r2SCAN meta-GGA run on RbAgMg2F6 in P4/mmm finished: 4p orbital population per Rb atom (occupied states) = 6.0, centre of gravity of the occupied Rb 4p states with respect to the top of the valence band = -7.99 eV, 4d orbital population per Ag atom (occupied states) = 10, centre of gravity of the occupied Ag 4d states with respect to the top of the valence band = -0.30 eV, 2p orbital population per F atom (occupied states) = 5.8, centre of gravity of the occupied F 2p states with respect to the top of the valence band = -2.87 eV
r2SCAN meta-GGA run on La5RuAg in C2/c finished: 5d orbital population per La atom (occupied states) = 2.3, occupied La 5d band center relative to the Fermi level = -1.32 eV, 4f orbital population per La atom (occupied states) = 0.1, occupied La 4f band center relative to the Fermi level = -1.38 eV, 4d orbital population per Ru atom (occupied states) = 7.3, occupied Ru 4d band center relative to the Fermi level = -2.29 eV
r2SCAN meta-GGA run on double perovskite NaBa2IO6 finished: 5p orbital population per Ba atom (occupied states) = 5.9, centre of gravity of the occupied Ba 5p states with respect to the top of the valence band = -10.50 eV, 5p orbital population per I atom (occupied states) = 1.4, centre of gravity of the occupied I 5p states with respect to the top of the valence band = -5.60 eV, 2p orbital population per O atom (occupied states) = 5.2, centre of gravity of the occupied O 2p states with respect to the top of the valence band = -1.90 eV
r2SCAN meta-GGA run on Sc2GaGe2 in P4/mbm finished: 3d orbital population per Sc atom (occupied states) = 1.9, occupied Sc 3d band center relative to the Fermi level = -2.24 eV, 4s orbital population per Ga atom (occupied states) = 1.2, occupied Ga 4s band center relative to the Fermi level = -6.65 eV, 4p orbital population per Ga atom (occupied states) = 2.2, occupied Ga 4p band center relative to the Fermi level = -3.95 eV
r2SCAN meta-GGA run on LiIrAl2 in Fm-3m finished: 5d orbital population per Ir atom (occupied states) = 8.3, occupied Ir 5d band center relative to the Fermi level = -3.18 eV, 3p orbital population per Al atom (occupied states) = 2.2, occupied Al 3p band center relative to the Fermi level = -3.94 eV
r2SCAN meta-GGA run on AgMnSnSe4 in Imma finished: 5p orbital population per Sn atom (occupied states) = 2.0, 4p orbital population per Se atom (occupied states) = 4.6, occupied Se 4p band center relative to the Fermi level = -3.07 eV
r2SCAN+rVV10 run on AgMnTe4 in C2/m finished: 4d orbital population per Ag atom (occupied states) = 9.8, occupied Ag 4d band center relative to the Fermi level = -5.00 eV, 3d orbital population per Mn atom (occupied states) = 5.5, occupied Mn 3d band center relative to the Fermi level = -3.47 eV, 5s orbital population per Te atom (occupied states) = 1.9, occupied Te 5s band center relative to the Fermi level = -11.54 eV
r2SCAN meta-GGA run on Ca2CuAg in Amm2 finished: 3d orbital population per Cu atom (occupied states) = 9.9, occupied Cu 3d band center relative to the Fermi level = -2.83 eV, 4d orbital population per Ag atom (occupied states) = 9.9, occupied Ag 4d band center relative to the Fermi level = -5.35 eV
r2SCAN meta-GGA run on Ti4CrMn5 in P4/mmm finished: 3d orbital population per Ti atom (occupied states) = 3.0, occupied Ti 3d band center relative to the Fermi level = -1.75 eV, 3d orbital population per Cr atom (occupied states) = 5.0, occupied Cr 3d band center relative to the Fermi level = -2.74 eV, 3d orbital population per Mn atom (occupied states) = 5.8, occupied Mn 3d band center relative to the Fermi level = -2.20 eV
r2SCAN meta-GGA run on Y6GeSe5 in C2/m finished: 4d orbital population per Y atom (occupied states) = 2.1, 4s orbital population per Ge atom (occupied states) = 1.3, occupied Ge 4s band center relative to the Fermi level = -8.93 eV, 4p orbital population per Ge atom (occupied states) = 3.2, occupied Ge 4p band center relative to the Fermi level = -2.38 eV, 4p orbital population per Se atom (occupied states) = 4.6
r2SCAN meta-GGA run on Pd7Ge2Sb in I4/mmm finished: 4d orbital population per Pd atom (occupied states) = 9.3, occupied Pd 4d band center relative to the Fermi level = -3.34 eV, 4s orbital population per Ge atom (occupied states) = 1.4, occupied Ge 4s band center relative to the Fermi level = -9.64 eV, 4p orbital population per Ge atom (occupied states) = 2.7, occupied Ge 4p band center relative to the Fermi level = -4.35 eV
r2SCAN+U run on KSr2PuO6 in P21/c finished: 2p orbital population per O atom (occupied states) = 4.8, centre of gravity of the occupied O 2p states with respect to the top of the valence band = -1.72 eV
r2SCAN meta-GGA run on Tl2TiW3O12 in C2 finished: 5d orbital population per W atom (occupied states) = 3.1, centre of gravity of the occupied W 5d states with respect to the top of the valence band = -4.09 eV, 2p orbital population per O atom (occupied states) = 4.8, centre of gravity of the occupied O 2p states with respect to the top of the valence band = -2.33 eV
r2SCAN meta-GGA run on La6AuIn in I4/mmm finished: 5d orbital population per La atom (occupied states) = 2.3, occupied La 5d band center relative to the Fermi level = -1.12 eV, 4f orbital population per La atom (occupied states) = 0.1, occupied La 4f band center relative to the Fermi level = -0.79 eV, 5d orbital population per Au atom (occupied states) = 9.6, occupied Au 5d band center relative to the Fermi level = -4.49 eV
r2SCAN meta-GGA run on Ca3NiPd2Pt6 in R-3m finished: 3d orbital population per Ni atom (occupied states) = 8.8, occupied Ni 3d band center relative to the Fermi level = -1.91 eV, 4d orbital population per Pd atom (occupied states) = 9.5, occupied Pd 4d band center relative to the Fermi level = -2.55 eV, 5d orbital population per Pt atom (occupied states) = 9.1, occupied Pt 5d band center relative to the Fermi level = -3.28 eV
r2SCAN+rVV10 run on Mg3GeI8 in R-3m finished: 4s orbital population per Ge atom (occupied states) = 2.0, centre of gravity of the occupied Ge 4s states with respect to the top of the valence band = -6.37 eV, 4p orbital population per Ge atom (occupied states) = 1.9, 5p orbital population per I atom (occupied states) = 5.5, centre of gravity of the occupied I 5p states with respect to the top of the valence band = -2.09 eV